crystal, symmetry, system, functional, remark, result
C6Si2VW3, "P3m1, trigonal", at 10 gigapascals, r2SCAN meta-GGA, without LO-TO splitting, highest zone-center phonon 820 cm⁻¹
antiperovskite Sr3SnO, Pm-3m, -1.6% uniaxial strain along [001], AM05, -, volume 27 Å³ per atom
PbSSeSn, "P2/m, monoclinic", -1.5% [100] uniaxial strain, r2SCAN meta-GGA, without LO-TO splitting, highest zone-center phonon 205 cm⁻¹
AgHg2InS4, "I-42m, tetragonal", -, r2SCAN meta-GGA, -, volume 25 Å³ per atom
AuInN2Zr4, "P-6m2, hexagonal", -, r2SCAN meta-GGA, -, volume 17 Å³ per atom
Ga2IrSc, "Cmcm, orthorhombic", +3% [010] uniaxial strain, HSE06 hybrid DFT, -, volume 17 Å³ per atom
Cd2SnPbGe2P2As2, P1, -1.6% biaxial strain in the (100) plane, GGA-PBEsol, -, lowest optical phonon at the zone centre (negative if imaginary) 26.88 cm⁻¹
Al3Ni2Ta, "P4/mmm, tetragonal", -, HSE06 hybrid DFT, -, calculated band gap 0.0 eV
FSY, "P-6m2, hexagonal", -, r2SCAN meta-GGA, -, static dielectric constant 17
C2NbSi, "P6_3mc, hexagonal", -, GGA-PBEsol, -, density of states within about 0.2 eV of the Fermi level 0.434 states/eV per atom; shear modulus (Hill average) 81.93 GPa; Young's modulus (Hill average) 216.3 GPa; elastic constant C11 361.7 GPa; elastic constant C12 116.4 GPa; elastic constant C13 113.8 GPa
TeN2, Fd-3m, on the lattice of WN2, PET-OMAD-S (machine-learned potential), -, lowest optical phonon at the zone centre (negative if imaginary) -334.4 cm⁻¹
MoRu4Al3, P4/mmm, -, SevenNet-0 (machine-learned potential), -, formation energy -0.6 eV per atom